Computed values

a free-standing (101) film of 12 cation layers cut from polar orthorhombic (Pca21) HfO2 (polar axis c, with 3 H2O taken up on each face and 1 × (H⁺ taken off on the positive face and H⁺ added on the negative face) per 36 Å² cell) was studied in one-shot HSE06 on r2SCAN+rVV10 orbitals and geometries (remark: not checked against measurements; some molecules are loosely bound and turn easily; sensitive to the arrangement of H; the k-mesh can miss a band edge), where its bulk-based EA of the positively polarized surface equals 1.57 eV and its bulk-referenced electron affinity (negative polarization face) equals 0.38 eV.
the reaction IrCl(CO)3* + AlH3* → Ir(CO)3* + AlH3Cl* on Ir(111) was studied in optB88-vdW//rev-vdW-DF2 (remark: this method puts whole depositions too far uphill; a bond is so stretched that an adsorbate may be little more than its pieces), where its ΔE of reaction with adsorbates at infinite separation equals -1.19 eV.
An O atom (bonded to 1 Ga and 3 Zn; 2.71 Å from the defect) at an O vacancy holding one H (charge -1; as H on metal; the missing O was bonded to 1 In, 1 Ga and 1 Zn; nearest metals Ga at 1.8 Å, Zn at 2.1 Å, In at 2.7 Å, In at 3.0 Å and Zn at 3.0 Å) in amorphous 5:1:6 indium-gallium-zinc oxide was studied in DFT (r2SCAN) (remark: not checked against measurements; a learned potential made the glass; it may ionize in a larger cell; metals trap two of the electrons, and in HSE06 such forms are almost never as stable as charge +1; includes a lasting rearrangement of the glass; without the cell's charged background, about 0.2 eV higher per unit of positive charge; with the core hole its sign may differ), where its O 1s binding energy shift in the initial-state approximation, relative to the O mean in the pristine film equals 0.88 eV and its initial-state ΔBE(O 1s) vs. the same atom without the defect equals 0.09 eV.
A full inhibitor layer of iodoethane (bound by EtI + H* → C2H5* + HI) on amorphous Si3N4 with 4.3 NH2 and 4.3 NH per 100 Å² of surface (1.16 nm² cell, 5.2 molecules per nm²) was studied in r2SCAN+rVV10 (remark: one patch of a glass that a learned potential made; the full layer is unfavourable at 200 °C and 100 Pa; the slab has a lower form; this layer may not form), where its mean surface-adsorbate C-N bond length equals 1.46 Å, its mean Q_Bader of a molecule's largest adsorbed fragment equals 0.38 e and its difference in cell dipole moment, inhibited minus uninhibited surface (positive if its positive end points outward) equals -0.06 e Å.
the gas-phase dissociative electron attachment e⁻ + Ir(OMe)2 → Ir(OMe) + OCH3⁻ was studied in PBE0-D3(BJ)//ωB97X-D3(BJ) (remark: not checked against measurements; a ground state's spin is unsure), where its thermochemical threshold at 0 K equals 2.11 eV.
Within DFT (r2SCAN), an O atom (bonded to 1 In and 2 Ga; 2.74 Å from the defect) at an O vacancy (charge +2; the missing O was bonded to 1 In and 3 Ga; nearest metals In at 2.0 Å, Ga at 2.2 Å, Ga at 2.4 Å, Ga at 2.8 Å and Ga at 3.3 Å) in amorphous In-Ga-O with In:Ga = 1:5 (remark: such values missed their lab check; a learned potential made the glass; includes a lasting rearrangement of the glass) is found to have a C_Q (e²qQ/h) of ¹⁷O of 5.27 MHz and an EFG tensor asymmetry of 0.15.
Within ωB97M-V/C-PCM//B3LYP-D4, the wet-etch step in which HF in water breaks the Si-O bond of the SiO2 cluster model Si(OH)3-OSiH3 (2 further explicit waters, etchant at 1 mol/L, associative path) (remark: this method missed its lab check) is found to have a relative Gibbs energy of the pre-reactive complex (25 °C, separated reactants as zero) of 23.6 kJ/mol, a Gibbs free energy of the first transition state (Si-F bond formation and 2 H transfers) relative to the separated reactants at 25 °C of 72.8 kJ/mol, a Gibbs free energy of the first intermediate (adduct) relative to the separated reactants at 25 °C of 61.1 kJ/mol, a second-intermediate free energy referenced to the free reactants (adduct, 25 °C) of 41.7 kJ/mol and a G(product complex) − G(separated reactants) at 25 °C of 17.9 kJ/mol.
Within RPBE-D3//r2SCAN+rVV10, SiMe3Cl adsorbed on bare α-Al2O3(0001) (coverage 0.73 per nm², intact) (remark: not checked against measurements; at best metastable, as a reacted form is lower in r2SCAN+rVV10) is found to have an E_ads (negative for stable adsorption) of -1.07 eV.
Oxygen vacancies in β-gallium sesquioxide (C2/m) (threefold (two tetrahedral Ga neighbors) O site, neutral, 1e20 defects/cm³, axes b < c < a) was studied in PBEsol (partly with r2SCAN force constants) + T-matrix and Boltzmann transport (remark: the same calculation in r2SCAN missed its lab check; a lower structure may have been missed; this charge state may not be the stable one), where its lattice contribution to the thermal conductivity parallel to a at 300 K equals 11.4 W m-1 K-1, its κ_L along b at 300 K equals 19.1 W m-1 K-1 and its lattice thermal conductivity κ_L along c* at 300 K equals 15.0 W m-1 K-1.
A C atom (bonded to 2 H and O, and to Ru of the surface) of intact adsorbed HCHO on bare (0001)-oriented ruthenium surface (coverage 0.99 per nm²) was studied in r2SCAN ΔSCF on r2SCAN+rVV10 geometries, where its E_B(C 1s) (E_F = 0, calibrated to one experimental line) equals 284.17 eV.
Within r2SCAN with a full core hole, an O atom (neighbours Ga at 1.83 Å (which has 4 O), Ga at 1.87 Å (4 O), In at 2.27 Å (6 O); 2.13 Å from the defect) at an O vacancy (charge +2; the missing O was bonded to 1 In and 2 Ga; nearest metals Ga at 2.0 Å, Ga at 2.1 Å, In at 2.2 Å, Ga at 3.2 Å and In at 3.2 Å) in amorphous In-Ga-O with In:Ga = 3:1 (remark: such values missed their lab check; a learned potential made the glass) is found to have an O K-edge absorption onset shift relative to the same atom without the defect of 0.13 eV and a shift of the intensity-weighted mean energy of the O K-edge absorption vs. the same atom with the defect absent of 0.08 eV.
Within rev-vdW-DF2 on r2SCAN+rVV10 geometries, one Ar atom in amorphous SiO2 (at one cell's bottleneck, in a ring of 7 Si and 7 O atoms, centred 2.2 Å from the nearest atom of the undisturbed glass, closest contact Ar to O 2.57 Å) (remark: not checked against measurements; a learned potential made the glass) is found to have an E_TS − E_gas for permeation (TS: highest point of the easiest path through the glass, gas: free-gas reference state) of 1.24 eV and a diffusion barrier (highest point on the lowest-barrier path through the glass, relative to the lowest-energy site) of 1.39 eV.
An In atom (with a share of the trapped electrons; neighbours O at 2.17, 2.22, 2.26 and 2.49 Å; nearest metal Zn at 3.07 Å; 3.99 Å from the defect) at interstitial H (charge -1; as a hydroxyl; nearest metals Zn at 2.2 Å, In at 2.4 Å, Zn at 2.5 Å, In at 2.6 Å and Zn at 2.6 Å) in amorphous In-Zn-O with In:Zn = 1:3 was studied in DFT (r2SCAN) (remark: not checked against measurements; a learned potential made the glass; it may ionize in a larger cell; metals trap two of the electrons, and in HSE06 such forms are almost never as stable as charge +1; includes a lasting rearrangement of the glass; without the cell's charged background, about 0.2 eV higher per unit of positive charge; with the core hole its sign may differ), where its In 1s binding energy shift in the initial-state approximation, relative to the In mean in the pristine film equals 0.23 eV and its initial-state ΔBE(In 1s) vs. the same atom without the defect equals 0.15 eV.
a single Ga-for-W substitution 5.1 Å under the terminating Si plane of tetragonal WSi2(112) was studied in BEEF-vdW on rescaled rev-vdW-DF2 geometries (remark: the same calculation in rev-vdW-DF2 missed its lab check on pure metals), where its E_form(Ga_W) with respect to GaH3(g) − 3/2 H2(g) and solid W equals 1.93 eV.
the Pd vacancy on Pd/Si-terminated Fe2P-type Pd2Si(10-10) (ideal cut, lowest-energy termination) was studied in DFT (r2SCAN) (remark: not checked against measurements; the crystal distorts easily, so it may depend on the cell), where its magnitude of the imaginary frequency at the saddle point, along [001] equals 1.9 THz.
a vacant O site near the interface of SiO2 on both polar faces of GaN (4.8 Å into the amorphous SiO2 from interface 2, the N face, (000-1), of GaN against SiO2, at a site bonded to 2 Si, Fermi level at the VBM of GaN, against O2 molecules) was studied in HISS (remark: one site in one model; a nearby site is lower; a lower state of another sort isn't counted; not checked against measurements), where its E_f (q = +2) equals 2.56 eV.
Within DFT (r2SCAN), an ordered alloy with Sb on 1 of 16 Si sites in Si (Fd-3m) (neutral Si15Sb cell of symmetry F-43m, in shear on (111) along [11-2], other stresses relaxed) is found to have a Si–Si distance for the most elongated Si–Si neighbor pair under 17.5% shear strain of 2.398 Å, a Si–Si distance for the most elongated Si–Si neighbor pair under 21% shear strain of 2.407 Å, a Si–Si distance for the most elongated Si–Si neighbor pair under 24.5% shear strain of 2.418 Å, a Si–Si distance for the most elongated Si–Si neighbor pair under 28% shear strain of 2.428 Å, a Si–Si distance for the most elongated Si–Si neighbor pair under 31.5% shear strain of 2.437 Å and a Si–Si distance for the most elongated Si–Si neighbor pair under 35% shear strain of 2.450 Å.
Within B3LYP-D4/C-PCM, the first transition state in the aqueous cleavage of the Si-C bond of Si(OH)3-CH2NH2 (a cluster model of a low-k film, as made or after a plasma) by acid hydrolysis with H3O⁺ (3 further explicit waters, etchant at 1 mol/L, associative path; at this point: Si-O forms) is found to have a Si–C distance to the leaving group of 1.888 Å, an imaginary frequency (absolute value) of 104 cm-1, a length of the forming Si–O bond of 2.263 Å and a forming bond–leaving group bond angle of 79 °.
One NO molecule in B/P co-doped amorphous silica (3 B and 2 P per 14 Si, Si28B6P4O75 supercell) (at one cell's bottleneck, in a ring of 5 Si, 1 B, 1 P and 7 O atoms, centred 1.95 Å from the nearest atom of the undisturbed glass, closest contact N to O 2.36 Å) was studied in r2SCAN+rVV10 (remark: the glass is a bond-switching model; the search can miss sites where the gas takes an electron or reacts), where its site-to-site jump distance across the barrier equals 4.7 Å, its Δr_max of the glass atoms (initial to final state of the jump) equals 0.4 Å, its migration energy E_m for that individual jump from its shallower side, computed with coarser settings equals 0.31 eV and its E_TS − E(deeper site) for that single hop at coarser settings equals 0.71 eV.
Within DFT (r2SCAN), an O atom (bonded to 1 In and 2 Ga at 1.86 to 2.19 Å) in a-InGaZnO4 at a low density of 5.53 g/cm³ (defect-free, quenched sample 3) (remark: such values missed their lab check; a learned potential made the glass) is found to have a C_Q (e²qQ/h) of ¹⁷O of 5.27 MHz and an EFG tensor asymmetry of 0.40.
Within DFT (r2SCAN), O-deficient monoclinic ZrO2 (P21/c) with 6.25% of O sites vacant and uncompensated (stress-free, Zr32O60 cell) (remark: not checked against measurements) is found to have a shortest pseudocubic lattice parameter of 5.148 Å, an intermediate pseudocubic lattice parameter of 5.220 Å and a longest pseudocubic lattice parameter of 5.312 Å.
Within PBEsol on rescaled r2SCAN geometries, a substrate-free layer, 1.01 nm thick, parallel to the (0001) plane of hexagonal tantalum(III) nitride (TaN) (P-6m2) (7 atomic layers, both faces Ta-terminated) (remark: this method missed its lab check on elements' work functions) is found to have a work function of 5.15 eV.
the gas-phase dissociation LaOCl → LaCl + O was studied in PBE0-D3(BJ)//ωB97X-D3(BJ) (remark: not checked against measurements; a ground state's spin is unsure), where its dissociation energy at 0 K equals 7.47 eV.
Within PBEsol on rescaled r2SCAN geometries, a substrate-free layer, 3.1 nm thick, parallel to the (111) plane of cubic copper (Cu) (Fm-3m) (15 atomic layers, with 9 N atoms/nm² adsorbed in an ordered layer on the top face, 300 K, current along [10-1]) (remark: not checked against measurements) is found to have a ballistic conductance normalised to width of 33.2 G₀/nm, a ballistic conductance per unit cross-sectional area of 0.833 ×10¹⁵ S/m², a ballistic conductance per area normalized to the bulk value of 0.704, a conductivity normalised by its bulk value at the same constant τ of 0.535 and a ballistic conductance relative to the clean film along the same crystal direction of 0.708.
Within B2GP-PLYP-D3(BJ)//ωB97X-D3(BJ), the gas-phase ion-pair formation e⁻ + WCl2(NH2) → WCl2⁺ + NH2⁻ + e⁻ (remark: not checked against measurements) is found to have a thermochemical threshold at 0 K of 11.61 eV.
Within RPBE on rescaled r2SCAN geometries, He_{i} migration in orthorhombic nickel monosilicide (NiSi) (Pnma) (on the way He takes a site of Si and pushes that atom out) (remark: not checked against measurements) is found to have an E_m along [010] (no ZPE) of 0.84 eV and an activation energy for migration parallel to [010] including r2SCAN zero-point energy of 0.79 eV.
the dissociation of gaseous WCl4(NH2) into WCl4 and NH2 was studied in r2SCAN-D4//ωB97X-D3(BJ) (remark: not checked against measurements), where its dissociation energy at 0 K equals 3.11 eV.
Within ωB97M-V/SMD//B3LYP-D4, the wet-etch step in which HF in water breaks the Si-O bond of the SiO2 cluster model Si(OH)2F-OSiH3 (no further explicit waters, etchant at 1 mol/L, associative path) (remark: this method missed its lab check) is found to have a gas-phase electronic contribution to the activation free energy at 25 °C of 54.1 kJ/mol, an implicit-solvent correction to the activation free energy at 25 °C of 3.2 kJ/mol, a vibrational zero-point term in the activation Gibbs energy at T = 25 °C of 3.7 kJ/mol, a thermal enthalpy term in the activation free energy at 25 °C of -4.7 kJ/mol and a -TΔS term in the Gibbs free energy barrier at 25 °C of 38.1 kJ/mol.
interstitial N at the Σ11 (113)[1-10] symmetric tilt grain boundary in L12 Al3Sc (0.9 solute atoms per nm²) was studied in r2SCAN + Landauer transport (remark: this method missed its lab check on pure metals' clean boundaries; may not be converged), where its excess specific resistance relative to the clean boundary equals 0.13 fΩ m², its area-specific resistance equals 1.87 fΩ m², its ⟨R⟩, average electron reflection probability equals 51.7 % and its Landauer conductance divided by cross-sectional area equals 0.2764 ×10¹⁵ S/m².
Within r2SCAN-D4//ωB97X-D3(BJ), the gas-phase dissociative ionization e⁻ + Ga(OEt) → Ga⁺ + OEt + 2 e⁻ (remark: not checked against measurements; a structure keeps a stray imaginary mode) is found to have a thermochemical threshold at 0 K of 10.08 eV.
The reaction Si-N + CH3OH → Si-OCH3 + H-N of one molecule with one Si-N bond in amorphous hydrogenated silicon nitride (SiN:H) with 20 atomic percent hydrogen (simulation cell Si44N62H26) (at one 1.79 Å bond picked for a low transition state, with the attacked Si bonded to 1 H and 3 N, and the leaving N to 1 H and 2 Si at angles of 119° and 126° to the bond, at the transition state) was studied in r2SCAN+rVV10 (remark: the glass is a bond-switching model), where its ν_imag (rest of the glass frozen) equals 425 cm-1, its distance of the departing nitrogen atom from the attacked silicon atom equals 2.07 Å, its Si–O distance (attacked atom to the molecule's O) equals 1.84 Å, its separation between the incoming molecule's O and the transferred H equals 1.07 Å and its separation between the departing nitrogen and the hydrogen being transferred equals 1.51 Å.
the reaction Al(CH3CH(CH2)CH3)* → Al* + CH3CH(CH2)CH3* on Al-terminated RuAl(100) was studied in rev-vdW-DF2 (remark: this method puts whole depositions too far uphill), where its ΔE of reaction with adsorbates at infinite separation equals -0.26 eV.